First-principles data

Compound & Symmetry & Method & Formation energy from the elements [eV/atom] \\
\hline
Gd4AsSe3 & I4/mmm & DFT (r2SCAN) & -2.00 \\